Computed values

At the ωB97X-D3(BJ) level, gaseous Al(hfac)⁻ (doublet, anion of: (hexafluoroacetylacetonato)aluminium) shows a zero-point energy of 1.783 eV.
At the ωB97M-V//ωB97X-D3(BJ) level, the gas-phase dissociative ionization e⁻ + GaHMe → GaMe⁺ + H + 2 e⁻ (remark: not checked against measurements) shows a thermodynamic threshold energy at 0 K of 9.37 eV.
At the binary-encounter-Bethe (BEB) theory on Hartree-Fock orbitals with an ωB97M-V threshold level, gaseous CoFCl (name: chlorofluorocobalt) (remark: not checked against measurements; Hartree-Fock's electronic state may differ from DFT's) shows a maximum total electron-impact ionization cross section of 7.11 Å² and an electron energy at the ionization cross section maximum of 86 eV.
According to rev-vdW-DF2, surface-bound HCN on PtSi (011) in the b < a < c axis setting, Si-terminated (remark: this method missed its lab check) has an adsorption energy, with more negative values meaning stronger binding of -1.17 eV and a formation energy (gas-phase references: CH$_4$, NH$_3$, H$_2$) of 2.04 eV.
According to ωB97M-V//ωB97X-D3(BJ), the gas-phase dissociative electron attachment e⁻ + GeCl(NMe2)2 → Ge(NMe2)2⁻ + Cl (remark: not checked against measurements) has a thermodynamic threshold energy at 0 K of 2.17 eV.
At the LAK on r²SCAN geometries level, a Zn atom (neighbours O at 1.94, 1.96 and 1.98 Å; H at 1.72 and 1.82 Å; nearest metal Ga at 3.05 Å; 1.72 Å from the defect) at an O vacancy holding two H (charge +1; as two H on metals; the missing O was bonded to 2 Ga and 1 Zn; nearest metals Ga at 1.7 Å, Zn at 1.8 Å, Ga at 2.9 Å, Zn at 3.5 Å and Zn at 3.5 Å) in a-GaZnO (Ga:Zn = 1:5) (remark: a learned potential made the glass; this form is never the stable one in HSE06) shows a local s spin magnetization inside the PAW sphere of -0.016 electrons, an on-site p spin magnetisation within the PAW radius of -0.008 electrons and a d contribution to the atomic spin moment inside the PAW sphere of 0.101 electrons.
According to rev-vdW-DF2//r²SCAN+rVV10, the reaction Al* + 3 F* + 2 CH3OH(g) → Al vacancy + AlF(OCH3)2(g) + 2 HF(g) at a top Al atom (originally bonded to 4 F and 2 O) on amorphous AlOF (in a rebuilt form of the surface, 1.39 nm² cell) (remark: r2SCAN+rVV10 missed its lab check on which materials etch; one site of one small amorphous model) has a ΔE$_{rxn}$ per atom removed (overall reaction) of 5.63 eV.
According to scalar-relativistic r²SCAN, an isolated pair of neutral Ni and Nb atoms (lowest electronic state found, spin-unrestricted) has a N↑ − N↓ at 1.2 Å separation of 3, a N↑ − N↓ at 1.3 Å separation of 3, a N↑ − N↓ at 1.4 Å separation of 3, a N↑ − N↓ at 1.5 Å separation of 3, a N↑ − N↓ at 1.6 Å separation of 3 and a N↑ − N↓ at 1.8 Å separation of 3.
According to HSE06-D3(BJ)//r²SCAN+rVV10, the reaction O-H* + MoF6 → O-MoF5* + HF at a full inhibitor layer of acetic acid (bound by AcOH + OH* → C2H3O2* + H2O; 5.4 per nm²) on OH-terminated amorphous Al$_2$O$_3$ (7.2 OH nm⁻²) (surface cell area 1.11 nm²) (remark: not checked against measurements; one patch of a glass that a learned potential made; the reference layer relaxed to a lower form; the slab has a lower form) has a ΔE$_{rxn}$ (separated reactants → separated products) of 2.35 eV.
At the DFT (PBEsol) level, (111)-oriented Cu shows an electron work function of 4.93 eV.
According to r2SCAN meta-GGA, W at the Ru(0001)/Si-terminated 3C-SiC(111) coincidence interface (substituting at the Ru site of greatest compression, areal density one solute per 0.76 nm², 4:3 cell matching, rotation angle 30°, SiC in-plane strains of 1.4% and 1.4%) (remark: not checked against measurements; an idealized interface, with no sites tried inside the SiC) has an E$_{seg}$ vs. substitutional solute in bulk Ru (E$_{seg}$ < 0: segregation favored) of -0.03 eV.
According to ωB97M-V/C-PCM//B3LYP-D4, the aqueous cleavage of the Si-O bond of Si(OH)-O at a corner of the prism Si6O9, on the edge between its two triangles, whose other corners bear H (a cluster model of SiO2) by OH⁻ (3 further explicit waters, etchant at 1 mol/L, associative path) (remark: this method missed its lab check) has a largest free energy barrier at 25 °C measured from the reactants or any preceding minimum of 63.7 kJ mol⁻¹ and a lg(k/s⁻¹) per bond from Eyring theory at 25 °C and c(etchant) = 1 mol/L of 1.6.
At the r²SCAN+rVV10 level, a 4-atom Ru nanocluster on the CH$_3$-capped Si(111) surface, one CH$_3$ per top Si atom (most stable cluster geometry obtained, surface reaction not included) (remark: this method missed its lab check; a much lower form may have been missed; rests on an intact structure that is metastable against reacting with the surface) shows an energy required to break up into separate 2- and 2-atom clusters on the surface of 4.76 eV.
According to HSE06 on r²SCAN+rVV10 geometries, Lu-doped polar orthorhombic Hf$_{0.5}$Zr$_{0.5}$O$_2$ (Pca2₁) with Lu on 6.25% of cation sites and charge-compensating vacancies on 1.56% of O sites (fully relaxed, one Hf$_{15}$Zr$_{15}$Lu$_2$O$_{63}$ SQS, lowest unconstrained polarization switching pathway found for 32 f.u.) (remark: not checked against measurements) has an activation barrier for ferroelectric switching of 40.0 meV per formula unit.
According to r2SCAN meta-GGA, titanium impurity at the CSL Σ7 (21$\bar{3}$0)[0001] symmetric tilt boundary in close-packed hexagonal ruthenium (Ru-site substitution at the site of greatest compression, GB area per solute 0.61 nm²) (remark: this method missed its lab check) has an E$_{seg}$ vs. substitutional solute in bulk Ru (E$_{seg}$ < 0: segregation favored) of -0.43 eV.
At the r²SCAN+rVV10//rev-vdW-DF2 level, AlI$_4$(ads) → AlI$_3$(ads) + I(ads) on Al-terminated Al$_3$Ta(110) (remark: this method puts whole depositions too far uphill; a bond is so stretched that an adsorbate may be little more than its pieces) shows a reaction energy for separately adsorbed reactants and products of -0.82 eV.
At the DFT (PBEsol) level, the band of the O-H stretch of OH bonded to two In (3 modes per cell) on hydroxylated bixbyite In$_2$O$_3$(111) slab carrying 3.4 bridge-bonded OH per nm² (1.8 nm² surface cell) (remark: such values missed their lab check in r2SCAN+rVV10) shows an intensity-weighted average harmonic wavenumber of 3702 cm-1.
According to r²SCAN+rVV10//rev-vdW-DF2, the surface reaction cyclo[CH(SiCl$_2$)CHCHCHCH](ads) → cyclo[CH(SiCl)CHCHCHCH](ads) + Cl(ads) on IrSi(011) (Si termination, b < a < c setting) (remark: not checked against measurements) has a reaction energy for separately adsorbed reactants and products of -0.12 eV.
According to RPBE, three-coordinated Si defect (2 × Si, 1 × O neighbors) near the interface of Si(001) with Al$_2$O$_3$ (0.6 Å into the Si from interface 1, the upper (001) face of Si against Al2O3, total charge 0, reaction: Si• + H2O → Si-OH + H) (remark: one path at one site in one model; the released atom ends up bonded, not free; an end point may not be fully relaxed; more than one step, with one saddle converged; not checked against measurements) has a reverse activation energy of 0.55 eV.
According to HSE06-D3(BJ)//r²SCAN+rVV10, the etch step *TiF2 + *O + HF(g) + HF(g) → *TiF2-F + *O-H + HF(g) (HF splitting its H-F bond over TiF2 and O, with a second HF as the proton's relay) on fluorine-covered rutile TiO$_2$(110) slab with 5.2 atop and 5.2 bridge-site F atoms per nm² (initial bonds (Å) of one Ti at the site: O 1.86, O 1.90, O 1.90, O 2.02, F 1.97, F 1.97, cell area (nm²): 1.15) (remark: not checked against measurements; a better way to the gas may need less; sensitive to the slab's thickness; the surface is metastable, as it has a lower form) has an overall activation barrier including product desorption (maximum energy increase from any state to a subsequent one) of 1.32 eV.
At the r²SCAN+rVV10 level, SiHMe3 adsorbed on bare Co(0001) (coverage 1.19 per nm², intact) (remark: at best metastable, as a reacted form is lower in r2SCAN+rVV10) shows a surface distortion energy of 0.00 eV, an adsorbate distortion energy of 0.01 eV, an adsorbate-surface interaction energy E$_{int}$ at the adsorbed geometry of -0.46 eV and a nonlocal vdW term of the adsorption energy of -0.35 eV.
At the HSE06 (relaxed in HSE06) level, hydrogen interstitial defect in amorphous In-Ga-Zn oxide of metal composition In:Ga:Zn = 3:2:1 (remark: a learned potential made the glass; not checked against measurements; the RPA puts such levels lower in energy; some of its traps are shallow in r2SCAN, and may ionise in a larger cell) shows a sample-to-sample standard deviation of the ε(+1/-1) charge transition level, each charge state at its most stable site of 0.16 eV.
According to PBEsol+SOC + Landauer transport, the Σ49 (9-14)[11-2] symmetric tilt grain boundary in bcc W (remark: the same calculation in r2SCAN missed its lab check) has a Sharvin-corrected specific resistance of 1.79 fΩ m², a mean electron reflection probability of 58.8 % and a Landauer conductance per unit area of 0.3285 ×10¹⁵ S/m².
At the a collision-limit estimate on ωB97M-V//PBE0-D3(BJ) level, the gas-phase reaction TeMe(OH) → TeMe + OH (remark: not checked against measurements; spin-orbit coupling is treated only roughly) shows a log10 of the upper limit to the high-pressure-limit rate constant (s⁻¹) at 200 °C of -11.4, a log10 of the upper limit to the high-pressure-limit rate constant (s⁻¹) at 300 °C of -6.5 and a log10 of the upper limit to the high-pressure-limit rate constant (s⁻¹) at 400 °C of -3.0.